First-principles data

With DD-RSH-CAM, we obtain for Y2Sc4InN7 (space group R-3m, No. 166) a calculated widest gap near the Fermi level of 1.453 eV and a calculated gap between filled and empty levels of 1.453 eV.
With DFT (PBEsol), we obtain for the (110) surface of Ca2Pd3 (space group Cmce, No. 64) (4.7 Å thick) a surface energy of 1.25 J/m².
With HISS, we obtain for a neutral Nb vacancy (site 1 of 5) in Nb14WZn (space group P4/mmm) (32-atom cell) a density of states within about 0.4 eV of the Fermi level of 0.873 states/eV per atom.
With TASK, we obtain for substitutional Ir on the Si site in cubic perovskite strontium metasilicate (with 12.5% iridium) a net spin moment of the cell of 0.989 μB and a largest spin moment on one atom of 0.529 μB.
Calculations on a neutral Ge monovacancy (site 1 of 2) in ScGe2TaO8 (space group I-4m2, No. 119) (24-atom supercell) with DFT (PBEsol) (remark: doubtful: differences from other cells or methods may come from unequal k-meshes, smearings or other settings) yield a largest spin moment on one atom of 0.751 μB.
With PET-MAD-S 1.6 (machine-learned potential), we obtain for Ba4Mo2SO7 (space group C2/m) a bulk modulus of 110 GPa.
With WC, we obtain for substitutional Eu on the Ca site in CaLaAuCu (space group F-43m, No. 216) (sublattice concentration 1/8) a density of states within about 0.4 eV of the Fermi level of 0.784 states/eV per atom, a spin polarisation near the Fermi level of 14.93 %, a net spin moment of the cell of 7.02 μB and a largest spin moment on one atom of 6.715 μB.
With DFT (PBEsol), we obtain for substitutional In on the B site in NaBTiO4 (space group I-4, No. 82) (sublattice concentration 1/5) a substitution energy of 3.45 eV.
With DFT (r2SCAN), we obtain for a neutral Pd monovacancy (next to 2 As) in PtPd8As2 (space group P-1, No. 2) (33-atom supercell) (remark: doubtful: the result may have an error that comes from the set-up or the analysis) a mean outward shift of the defect site's first shell of neighbours of -0.080 Å.
With hybrid DFT (HSE06), we obtain for Al5SiAs2Sb4 (space group Cm, No. 8) (long dopant–dopant distance) (remark: doubtful: it includes the strain energy of another functional's geometry) an interaction energy of the pair (negative for attraction) of -0.151 eV.
Calculations on a 2D sheet of ThOHCl (space group R-3m, No. 166) (2 monolayers) with TM yield an electron affinity of 3.93 eV.
Calculations on the (10-10) surface of Y2Pd6Sb3 (space group P-62m, No. 189) (6.6 Å thick) with hybrid DFT (HSE06) yield a work function of 4.25 eV.
With TM, we obtain for ZrNbN (space group P4/nmm, No. 129) a density of states within about 0.2 eV of the Fermi level of 0.483 states/eV per atom.
With DFT (r2SCAN), we obtain for Zn substituting for Mn in τ-MnAl (space group P4/mmm) (1 in 16) a lattice constant a of 2.711 Å, a lattice constant c of 3.685 Å, a mean distance from the doped site to its 12 nearest neighbours of 2.695 Å and a change in volume per atom of 0.957 %.
Calculations on a neutral Al antisite on the Ga site (site 1 of 2) in Ga3AlN4 (space group I-42m, No. 121) (32-atom supercell) with DD-r²SCANH yield a calculated widest gap near the Fermi level of 4.213 eV and a calculated gap between filled and empty levels of 4.213 eV. In the lab, Al0.25Ga0.75N (alloy) shows an optical gap of 4.2 eV (film, nanostructure, 10 K, approximate absorption edge, waveguide layer in GaN quantum dot heterostructure, photoluminescence excitation).
With DFT (r2SCAN), we obtain for substitutional vanadium on the Te site in a sheet of Ti2TeSe6 (sublattice concentration 1/5) a lattice constant a of 3.674 Å, a lattice constant b of 19.27 Å, a height between the outermost atoms of 3.181 Å, a mean distance from the doped site to its 6 nearest neighbours of 2.551 Å and a change in area per atom of -1.852 %.